Pd₂TiO₆ in C2/m, #12 by r2SCAN -> volume 14.7 Å³/atom
wolframite-type MnMoO₄ in P2/c, #13 by r2SCAN -> formation energy -2.16 eV/atom; vs experimental value: MnMoO4 (C2/m): formation enthalpy = -284.8 kcal/mol (298 K, solution calorimetry)
Gd2SbO2 in Cmce by r2SCAN -> shear modulus 34 GPa, Young's modulus 86 GPa
Cu₃Fe₄AuO₈ in R3̄m, #166, temperature: 300, grain: 50 by r2SCAN+U (remark: without scattering by spins) -> lattice thermal conductivity in its best direction at 300 K by the Boltzmann equation in r2SCAN+U 12.50 W/(m K), mean lattice thermal conductivity with one isotope of each element at 300 K by the Boltzmann equation in r2SCAN+U 9.49 W/(m K), lattice thermal conductivity along a at 300 K by the Boltzmann equation in r2SCAN+U 7.90 W/(m K), lattice thermal conductivity along b at 300 K by the Boltzmann equation in r2SCAN+U 7.90 W/(m K), lattice thermal conductivity along c at 300 K by the Boltzmann equation in r2SCAN+U 12.50 W/(m K)